Computed values

scalar-relativistic r2SCAN run on Fe–W pair (neutral atoms, isolated), interaction energy as a fraction of the bare internuclear repulsion, lowest state identified (remark: not checked against measurements) finished: Coulomb screening factor for atoms 0.7 Å apart = 0.0173, Coulomb screening factor for atoms 0.8 Å apart = 0.0109, Coulomb screening factor for atoms 0.9 Å apart = 0.00697
scalar-relativistic r2SCAN run on an isolated pair of neutral Ni and Sn atoms, lowest electronic state found, the interaction energy over the bare nuclei's repulsion (remark: not checked against measurements) finished: Coulomb screening factor for atoms 0.3 Å apart = 0.130, Coulomb screening factor for atoms 0.35 Å apart = 0.102, Coulomb screening factor for atoms 0.4 Å apart = 0.0813, Coulomb screening factor for atoms 0.45 Å apart = 0.0659, Coulomb screening factor for atoms 0.5 Å apart = 0.0525, Coulomb screening factor for atoms 0.6 Å apart = 0.0333
scalar-relativistic r2SCAN run on an isolated pair of neutral H and O atoms, lowest electronic state found, the interaction energy over the bare nuclei's repulsion (remark: not checked against measurements) finished: Coulomb screening factor for atoms 0.05 Å apart = 0.754, Coulomb screening factor for atoms 0.07 Å apart = 0.684, Coulomb screening factor for atoms 0.1 Å apart = 0.599, Coulomb screening factor for atoms 0.125 Å apart = 0.541, Coulomb screening factor for atoms 0.15 Å apart = 0.490, Coulomb screening factor for atoms 0.2 Å apart = 0.398
scalar-relativistic r2SCAN run on Cu–W pair (neutral atoms, isolated), interaction energy as a fraction of the bare internuclear repulsion, lowest state identified (remark: not checked against measurements; lacks spin-orbit coupling, which matters here) finished: Coulomb screening factor for atoms 1.6 Å apart = 0.000362, Coulomb screening factor for atoms 1.8 Å apart = 8.08e-05, Coulomb screening factor for atoms 2 Å apart = -6.15e-05, Coulomb screening factor for atoms 2.2 Å apart = -0.000129
scalar-relativistic r2SCAN run on S–Sb pair (neutral atoms, isolated), interaction energy as a fraction of the bare internuclear repulsion, lowest state identified (remark: not checked against measurements) finished: Coulomb screening factor for atoms 2 Å apart = -0.000491, Coulomb screening factor for atoms 2.2 Å apart = -0.000677
scalar-relativistic r2SCAN run on C–Te pair (neutral atoms, isolated), interaction energy as a fraction of the bare internuclear repulsion, lowest state identified (remark: not checked against measurements) finished: Coulomb screening factor for atoms 0.15 Å apart = 0.342, Coulomb screening factor for atoms 0.2 Å apart = 0.266, Coulomb screening factor for atoms 0.25 Å apart = 0.207, Coulomb screening factor for atoms 0.3 Å apart = 0.163, Coulomb screening factor for atoms 0.35 Å apart = 0.132, Coulomb screening factor for atoms 0.4 Å apart = 0.109
scalar-relativistic r2SCAN run on Zr–Bi pair (neutral atoms, isolated), interaction energy as a fraction of the bare internuclear repulsion, lowest state identified (remark: not checked against measurements; r2SCAN's free Zr atom has a configuration that isn't the lowest in CCSD(T); lacks spin-orbit coupling, which matters here) finished: Coulomb screening factor for atoms 1.1 Å apart = 0.00456, Coulomb screening factor for atoms 1.2 Å apart = 0.00336, Coulomb screening factor for atoms 1.3 Å apart = 0.00247, Coulomb screening factor for atoms 1.4 Å apart = 0.00181, Coulomb screening factor for atoms 1.5 Å apart = 0.00132, Coulomb screening factor for atoms 1.6 Å apart = 0.000956
scalar-relativistic r2SCAN run on S–Hf pair (neutral atoms, isolated), interaction energy as a fraction of the bare internuclear repulsion, lowest state identified (remark: not checked against measurements; lacks spin-orbit coupling, which matters here) finished: Coulomb screening factor for atoms 0.9 Å apart = 0.0106, Coulomb screening factor for atoms 1 Å apart = 0.00739, Coulomb screening factor for atoms 1.1 Å apart = 0.00513, Coulomb screening factor for atoms 1.2 Å apart = 0.00358, Coulomb screening factor for atoms 1.3 Å apart = 0.00246, Coulomb screening factor for atoms 1.4 Å apart = 0.00156
scalar-relativistic r2SCAN run on Pd–Ir pair (neutral atoms, isolated), interaction energy as a fraction of the bare internuclear repulsion, lowest state identified (remark: not checked against measurements; lacks spin-orbit coupling, which matters here) finished: Coulomb screening factor for atoms 1.1 Å apart = 0.00335, Coulomb screening factor for atoms 1.2 Å apart = 0.00227, Coulomb screening factor for atoms 1.3 Å apart = 0.00153, Coulomb screening factor for atoms 1.4 Å apart = 0.000999, Coulomb screening factor for atoms 1.5 Å apart = 0.000632, Coulomb screening factor for atoms 1.6 Å apart = 0.000380
scalar-relativistic r2SCAN run on an isolated pair of neutral Ti and Sr atoms, lowest electronic state found, the interaction energy over the bare nuclei's repulsion (remark: not checked against measurements) finished: Coulomb screening factor for atoms 0.6 Å apart = 0.0417, Coulomb screening factor for atoms 0.7 Å apart = 0.0298, Coulomb screening factor for atoms 0.8 Å apart = 0.0212
scalar-relativistic r2SCAN run on Rh–Hf pair (neutral atoms, isolated), interaction energy as a fraction of the bare internuclear repulsion, lowest state identified (remark: not checked against measurements) finished: Coulomb screening factor for atoms 0.35 Å apart = 0.0806, Coulomb screening factor for atoms 0.4 Å apart = 0.0630, Coulomb screening factor for atoms 0.45 Å apart = 0.0493, Coulomb screening factor for atoms 0.5 Å apart = 0.0384, Coulomb screening factor for atoms 0.6 Å apart = 0.0244, Coulomb screening factor for atoms 0.7 Å apart = 0.0161
scalar-relativistic r2SCAN run on C–Nb pair (neutral atoms, isolated), interaction energy as a fraction of the bare internuclear repulsion, lowest state identified (remark: not checked against measurements) finished: Coulomb screening factor for atoms 0.9 Å apart = 0.0152, Coulomb screening factor for atoms 1 Å apart = 0.00929, Coulomb screening factor for atoms 1.1 Å apart = 0.00513, Coulomb screening factor for atoms 1.2 Å apart = 0.00231, Coulomb screening factor for atoms 1.3 Å apart = 0.000409, Coulomb screening factor for atoms 1.4 Å apart = -0.000869
scalar-relativistic r2SCAN run on Ru–La pair (neutral atoms, isolated), interaction energy as a fraction of the bare internuclear repulsion, lowest state identified (remark: not checked against measurements; r2SCAN's free La atom has a configuration that isn't the lowest in CCSD(T)) finished: Coulomb screening factor for atoms 1.1 Å apart = 0.00464, Coulomb screening factor for atoms 1.2 Å apart = 0.00301, Coulomb screening factor for atoms 1.3 Å apart = 0.00190, Coulomb screening factor for atoms 1.4 Å apart = 0.00113, Coulomb screening factor for atoms 1.5 Å apart = 0.000599, Coulomb screening factor for atoms 1.6 Å apart = 0.000236
scalar-relativistic r2SCAN run on an isolated pair of neutral Y and Ru atoms, lowest electronic state found, the interaction energy over the bare nuclei's repulsion (remark: not checked against measurements) finished: Coulomb screening factor for atoms 1.3 Å apart = 0.00194, Coulomb screening factor for atoms 1.4 Å apart = 0.00113, Coulomb screening factor for atoms 1.5 Å apart = 0.000572, Coulomb screening factor for atoms 1.6 Å apart = 0.000199, Coulomb screening factor for atoms 1.8 Å apart = -0.000187, Coulomb screening factor for atoms 2 Å apart = -0.000310
scalar-relativistic r2SCAN run on Li–Mg pair (neutral atoms, isolated), interaction energy as a fraction of the bare internuclear repulsion, lowest state identified (remark: not checked against measurements) finished: Coulomb screening factor for atoms 0.05 Å apart = 0.724, Coulomb screening factor for atoms 0.07 Å apart = 0.652, Coulomb screening factor for atoms 0.1 Å apart = 0.561, Coulomb screening factor for atoms 0.125 Å apart = 0.496, Coulomb screening factor for atoms 0.15 Å apart = 0.439, Coulomb screening factor for atoms 0.2 Å apart = 0.348
scalar-relativistic r2SCAN run on He–Tl pair (neutral atoms, isolated), interaction energy as a fraction of the bare internuclear repulsion, lowest state identified (remark: not checked against measurements) finished: Coulomb screening factor for atoms 0.1 Å apart = 0.422, Coulomb screening factor for atoms 0.125 Å apart = 0.359, Coulomb screening factor for atoms 0.15 Å apart = 0.306, Coulomb screening factor for atoms 0.2 Å apart = 0.227, Coulomb screening factor for atoms 0.25 Å apart = 0.175, Coulomb screening factor for atoms 0.3 Å apart = 0.140
scalar-relativistic r2SCAN run on Fe–Ag pair (neutral atoms, isolated), interaction energy as a fraction of the bare internuclear repulsion, lowest state identified (remark: not checked against measurements) finished: Coulomb screening factor for atoms 1.3 Å apart = 0.00252, Coulomb screening factor for atoms 1.4 Å apart = 0.00176, Coulomb screening factor for atoms 1.5 Å apart = 0.00117, Coulomb screening factor for atoms 1.6 Å apart = 0.000755, Coulomb screening factor for atoms 1.8 Å apart = 0.000255, Coulomb screening factor for atoms 2 Å apart = -1.21e-06
scalar-relativistic r2SCAN run on Mn–La pair (neutral atoms, isolated), interaction energy as a fraction of the bare internuclear repulsion, lowest state identified (remark: not checked against measurements) finished: Coulomb screening factor for atoms 0.7 Å apart = 0.0221, Coulomb screening factor for atoms 0.8 Å apart = 0.0151, Coulomb screening factor for atoms 0.9 Å apart = 0.0101
scalar-relativistic r2SCAN run on Mn–Tl pair (neutral atoms, isolated), interaction energy as a fraction of the bare internuclear repulsion, lowest state identified (remark: not checked against measurements) finished: Coulomb screening factor for atoms 0.3 Å apart = 0.114, Coulomb screening factor for atoms 0.35 Å apart = 0.0882, Coulomb screening factor for atoms 0.4 Å apart = 0.0686, Coulomb screening factor for atoms 0.45 Å apart = 0.0545, Coulomb screening factor for atoms 0.5 Å apart = 0.0439, Coulomb screening factor for atoms 0.6 Å apart = 0.0286
scalar-relativistic r2SCAN run on Na–Zr pair (neutral atoms, isolated), interaction energy as a fraction of the bare internuclear repulsion, lowest state identified (remark: not checked against measurements) finished: Coulomb screening factor for atoms 0.5 Å apart = 0.0719, Coulomb screening factor for atoms 0.6 Å apart = 0.0485, Coulomb screening factor for atoms 0.7 Å apart = 0.0329
scalar-relativistic r2SCAN run on Si–Pd pair (neutral atoms, isolated), interaction energy as a fraction of the bare internuclear repulsion, lowest state identified (remark: not checked against measurements) finished: Coulomb screening factor for atoms 1.8 Å apart = -0.000441, Coulomb screening factor for atoms 2 Å apart = -0.000737
scalar-relativistic r2SCAN run on O–Ca pair (neutral atoms, isolated), interaction energy as a fraction of the bare internuclear repulsion, lowest state identified (remark: not checked against measurements) finished: Coulomb screening factor for atoms 0.35 Å apart = 0.156, Coulomb screening factor for atoms 0.4 Å apart = 0.130, Coulomb screening factor for atoms 0.45 Å apart = 0.110, Coulomb screening factor for atoms 0.5 Å apart = 0.0925, Coulomb screening factor for atoms 0.6 Å apart = 0.0616, Coulomb screening factor for atoms 0.7 Å apart = 0.0395
scalar-relativistic r2SCAN run on an isolated pair of neutral Ta and Re atoms, lowest electronic state found, the interaction energy over the bare nuclei's repulsion (remark: not checked against measurements) finished: Coulomb screening factor for atoms 0.45 Å apart = 0.0413, Coulomb screening factor for atoms 0.5 Å apart = 0.0323, Coulomb screening factor for atoms 0.6 Å apart = 0.0196, Coulomb screening factor for atoms 0.7 Å apart = 0.0123, Coulomb screening factor for atoms 0.8 Å apart = 0.00789, Coulomb screening factor for atoms 0.9 Å apart = 0.00511
scalar-relativistic r2SCAN run on H–Ta pair (neutral atoms, isolated), interaction energy as a fraction of the bare internuclear repulsion, lowest state identified (remark: not checked against measurements; lacks spin-orbit coupling, which matters here) finished: Coulomb screening factor for atoms 1 Å apart = 0.00786, Coulomb screening factor for atoms 1.1 Å apart = 0.00425, Coulomb screening factor for atoms 1.2 Å apart = 0.00149, Coulomb screening factor for atoms 1.3 Å apart = -0.000624, Coulomb screening factor for atoms 1.4 Å apart = -0.00220
scalar-relativistic r2SCAN run on In–Xe pair (neutral atoms, isolated), interaction energy as a fraction of the bare internuclear repulsion, lowest state identified (remark: not checked against measurements) finished: Coulomb screening factor for atoms 0.35 Å apart = 0.0882, Coulomb screening factor for atoms 0.4 Å apart = 0.0705, Coulomb screening factor for atoms 0.45 Å apart = 0.0575, Coulomb screening factor for atoms 0.5 Å apart = 0.0473, Coulomb screening factor for atoms 0.6 Å apart = 0.0320, Coulomb screening factor for atoms 0.7 Å apart = 0.0220
scalar-relativistic r2SCAN run on V–Rb pair (neutral atoms, isolated), interaction energy as a fraction of the bare internuclear repulsion, lowest state identified (remark: not checked against measurements; r2SCAN's free V atom has a configuration that isn't the lowest in CCSD(T)) finished: Coulomb screening factor for atoms 2.6 Å apart = -1.6e-05, Coulomb screening factor for atoms 2.8 Å apart = -8e-05
scalar-relativistic r2SCAN run on an isolated pair of neutral Li and V atoms, lowest electronic state found, the interaction energy over the bare nuclei's repulsion (remark: not checked against measurements) finished: Coulomb screening factor for atoms 0.07 Å apart = 0.619, Coulomb screening factor for atoms 0.1 Å apart = 0.523, Coulomb screening factor for atoms 0.125 Å apart = 0.461, Coulomb screening factor for atoms 0.15 Å apart = 0.411, Coulomb screening factor for atoms 0.2 Å apart = 0.330, Coulomb screening factor for atoms 0.25 Å apart = 0.264
scalar-relativistic r2SCAN run on Si–Sc pair (neutral atoms, isolated), interaction energy as a fraction of the bare internuclear repulsion, lowest state identified (remark: not checked against measurements) finished: Coulomb screening factor for atoms 0.45 Å apart = 0.0966, Coulomb screening factor for atoms 0.5 Å apart = 0.0798, Coulomb screening factor for atoms 0.6 Å apart = 0.0572, Coulomb screening factor for atoms 0.7 Å apart = 0.0435, Coulomb screening factor for atoms 0.8 Å apart = 0.0336, Coulomb screening factor for atoms 0.9 Å apart = 0.0249
scalar-relativistic r2SCAN run on an isolated pair of neutral Mo and Te atoms, lowest electronic state found, the interaction energy over the bare nuclei's repulsion (remark: not checked against measurements) finished: Coulomb screening factor for atoms 0.8 Å apart = 0.0158, Coulomb screening factor for atoms 0.9 Å apart = 0.0112, Coulomb screening factor for atoms 1 Å apart = 0.00818, Coulomb screening factor for atoms 1.1 Å apart = 0.00601, Coulomb screening factor for atoms 1.2 Å apart = 0.00440, Coulomb screening factor for atoms 1.3 Å apart = 0.00320
scalar-relativistic r2SCAN run on Rh–Cs pair (neutral atoms, isolated), interaction energy as a fraction of the bare internuclear repulsion, lowest state identified (remark: not checked against measurements) finished: Coulomb screening factor for atoms 0.35 Å apart = 0.0896, Coulomb screening factor for atoms 0.4 Å apart = 0.0709, Coulomb screening factor for atoms 0.45 Å apart = 0.0577, Coulomb screening factor for atoms 0.5 Å apart = 0.0476, Coulomb screening factor for atoms 0.6 Å apart = 0.0324, Coulomb screening factor for atoms 0.7 Å apart = 0.0218
scalar-relativistic r2SCAN run on Sn–Ir pair (neutral atoms, isolated), interaction energy as a fraction of the bare internuclear repulsion, lowest state identified (remark: not checked against measurements; lacks spin-orbit coupling, which matters here) finished: Coulomb screening factor for atoms 1.8 Å apart = 0.000157, Coulomb screening factor for atoms 2 Å apart = -5.07e-05, Coulomb screening factor for atoms 2.2 Å apart = -0.000144
scalar-relativistic r2SCAN run on Pb–Bi pair (neutral atoms, isolated), interaction energy as a fraction of the bare internuclear repulsion, lowest state identified (remark: not checked against measurements) finished: Coulomb screening factor for atoms 1 Å apart = 0.00465, Coulomb screening factor for atoms 1.1 Å apart = 0.00327